DFT (LDA) predicts that ScIn2AlO6 (R3) (remark: doubtful: it includes the strain energy of another functional's geometry) has an E_f of -2.73 eV atom⁻¹.
PET-OMAD-S (machine-learned potential) gives Sc8AlInN10 (P2/m) an E_f of -1.76 eV atom⁻¹.
DFT-r2SCAN gives Cu3S4 (Fd-3m) an E_f of -0.10 eV atom⁻¹.
PBE+D3(BJ) predicts that CdZnTe2 (I-42d) (remark: doubtful: it includes the strain energy of another functional's geometry) has an E_f of -0.36 eV atom⁻¹.
SevenNet-0 (machine-learned potential) predicts that ZrCu2Cd (Fm-3m) has an E_f of -0.13 eV atom⁻¹.
SevenNet-l3i5 (machine-learned potential) predicts that BiInO3 (Pnma) has an E_f of -1.37 eV atom⁻¹.
DFT (LDA) predicts that PbAs2O6 (P-31m) has an E_f of -1.44 eV atom⁻¹.
DFT-PBE predicts that GeSiN2O (Cc) (remark: doubtful: it includes the strain energy of another functional's geometry) has an E_f of -1.02 eV atom⁻¹.
DFT-r2SCAN predicts that a nanosheet of ZrSnS2TeSe (remark: doubtful: it includes the strain energy of another functional's geometry) has an E_f of -0.92 eV atom⁻¹.
rev-vdW-DF2 gives W3MoS5Se3 (Pm) an E_f of -0.84 eV atom⁻¹.
DFT-PBE predicts that TaNbAsP (Pc) has an E_f of -0.78 eV atom⁻¹.
PBE+D3(BJ) gives I-Cu2WS4 (I-42m) an E_f of -0.46 eV atom⁻¹.
MACE-MPA-0 (machine-learned potential) gives Al3InGa4Sb8 (P1) an E_f of -0.16 eV atom⁻¹.
PET-MAD-S 1.6 (machine-learned potential) predicts that Zr4Al2SbP (Pm) has an E_f of -0.81 eV atom⁻¹.
TPSS gives CaMgMn3O8 (Cm) (remark: doubtful: it includes the strain energy of another functional's geometry) an E_f of -2.17 eV atom⁻¹.
RPBE predicts that TiCoCuAl (P4mm) has an E_f of -0.33 eV atom⁻¹.